Q: What does HSE06 give for LaTeCl (Pnma)?
A: The computed band gap is 1.54 eV.

Q: What does r2SCAN+rVV10 give for TlIn5Se8 (C2/m)?
A: The computed band gap is 1.39 eV.

Task: estimate the r²SCAN result for the strontium palladium tin phosphide Sr2Pd6SnP (R-3m, #166).
Answer: computed band gap 0.00 eV

Q: What does HSE06 give for NaBa4Ru3O12 (P63mc)?
A: The computed band gap is 2.30 eV.

Task: estimate the HSE06 result for K2RuBr4Cl2 (C2/m, #12).
Answer: computed band gap 1.74 eV

Task: estimate the HSE06 result for the sodium manganese ruthenium oxide Na2MnRuO6 (P21/c, #14).
Answer: computed band gap 0.57 eV

Task: estimate the r²SCAN result for the Cr-Rh-Pt compound Cr6Rh5Pt (Immm, #71).
Answer: computed band gap 0.00 eV

Q: What does HSE06 give for C14H20ClN (P21, #4)?
A: The computed band gap is 5.14 eV.

Q: What does r²SCAN give for La8CoAg2 (C2/m)?
A: The computed band gap is 0.00 eV.

Q: What does HSE06 give for strontium oxide (P63/mmc, #194)?
A: The computed band gap is 4.53 eV.
When SrO (Fm-3m) is measured, the band gap is 5.8 eV.

Task: estimate the HSE06 result for Y2NiSn2 (C2/m).
Answer: computed band gap 0.00 eV

Task: estimate the HSE06 result for the copper titanium telluride CuTi2Te4 (Fd-3m, #227).
Answer: computed band gap 0.00 eV

Q: What does HSE06 give for Gd2H2ICl3 (P3m1)?
A: The computed band gap is 4.06 eV.

Q: What does r²SCAN give for the La-Y-In compound La4YIn5 (P4/mmm, #123)?
A: The computed band gap is 0.00 eV.

Task: estimate the HSE06 result for Fr2Np3O8(TeO3)2 (P-1).
Answer: computed band gap 3.41 eV

Task: estimate the HSE06 result for AgSbAsO6 (C2/c, #15).
Answer: computed band gap 1.94 eV